First-principles data

Zn_Al in RuAl(110) (Al/Ru-terminated, site depth 4.2 Å) was studied in rev-vdW-DF2, where its signed vertical distance of Zn above the clean slab's top atoms equals -4.21 angstrom, its distance of Zn from the ideal lattice position equals 0.00 angstrom, its nearest-neighbor Zn–Ru distance equals 2.59 angstrom, its nearest-neighbor Zn–Al distance equals 2.98 angstrom, its Bader charge of the zinc atom equals 0.25 e and its maximum host-atom displacement Δr$_{max}$ equals 0.02 angstrom. Within ωB97M-V/SMD//B3LYP-D4, the aqueous cleavage of the Si-O bond of Si(CH3)2(OH)-OSiH3 (a cluster model of a low-k organosilicate) by F⁻ with NH4⁺ (3 further explicit waters, etchant at 1 mol/L, its parts already together, associative path) (remark: this method missed its lab check; the change with temperature is unreliable) is found to have an activation free energy at 80 °C (largest rise from the reactants or any earlier minimum) of 84.5 kJ mol⁻¹ and a log10 of the Eyring rate constant per bond (s⁻¹) at 80 °C and 1 M preassociated etchant of 0.4. The reaction In-O + H2S → In-SH + H-O of one molecule with one In-O bond in InGaZnO$_{4}$ with an amorphous structure (at one 2.12 Å bond picked as typical, with the attacked In bonded to 5 O, and the leaving O to 4 In at angles of 90°, 99° and 117° to the bond, with the molecule beside it, before it reacts) was studied in r²SCAN+rVV10 (remark: a learned potential made the glass; other bonds change too), where its distance between the attacked In and the leaving O equals 2.13 angstrom, its internuclear distance r between the attacked indium and the sulfur of the attacking molecule equals 3.25 angstrom, its distance between the attacking molecule's sulfur and the transferring hydrogen equals 1.36 angstrom and its leaving O–transferred H separation equals 2.63 angstrom. Within r²SCAN-D4//ωB97X-D3(BJ), gaseous MnCp(CO)(OH2) (name: aqua(carbonyl)(cyclopentadienyl)manganese) (remark: not checked against measurements) is found to have a vertical detachment energy of the anion (weakly bound fragments) of 1.55 eV. a germanium adatom on ruthenium (10$\bar{1}$0) was studied in transition-state theory on PBEsol (remark: the same calculation in r2SCAN+rVV10 missed its lab check on barriers), where its adatom hop rate per path along the easy diffusion direction at 25 °C equals 83000 s⁻¹, its adatom hop rate per path along the easy diffusion direction at 100 °C equals 3.9e+06 s⁻¹, its adatom hop rate per path along the easy diffusion direction at 250 °C equals 3.1e+08 s⁻¹ and its adatom hop rate per path along the easy diffusion direction at 400 °C equals 3.5e+09 s⁻¹. Within RPBE//rev-vdW-DF2, the reaction SiCl2CH3* → SiClCH3* + Cl* on Si-terminated Mo5Si3(110) (remark: not checked against measurements) is found to have an energy of reaction with all species adsorbed separately of -0.75 eV. Within DFT (r2SCAN), an O atom (bonded to 1 In, 1 Ga and 1 Zn; 2.94 Å from the defect) at an O vacancy (charge +2; the missing O was bonded to 2 In and 1 Zn; nearest metals Zn at 1.9 Å, In at 1.9 Å, In at 2.3 Å, In at 3.1 Å and In at 3.2 Å) in a-In–Ga–Zn–O with cation ratio In:Ga:Zn = 4:1:1 (remark: such values missed their lab check; a learned potential made the glass) is found to have a ¹⁷O NMR quadrupolar coupling parameter C_Q of 5.91 MHz and a η (EFG) of 0.04. An O atom (neighbours Zn at 1.96 Å (which has 4 O), In at 2.10 Å (6 O), In at 2.22 Å (5 O); 2.36 Å from the defect) at an O vacancy with one H 4.4 Å away (charge -1; as H on metal; the missing O was bonded to 2 In and 2 Zn; the metals nearest to the vacant site are In at 1.8 Å, In at 2.0 Å, Zn at 2.2 Å, Zn at 3.2 Å and In at 3.5 Å) in amorphous In-Zn mixed oxide with a molar In-to-Zn ratio of 2:1 was studied in LAK on r²SCAN geometries (remark: such values missed their lab check; a learned potential made the glass; the structure isn't a minimum in HSE06; it may ionize in a larger cell; metals trap two of the electrons, and in HSE06 such forms are almost never as stable as charge +1), where its ¹⁷O NMR quadrupolar coupling parameter C_Q equals 4.52 MHz and its η (EFG) equals 0.49.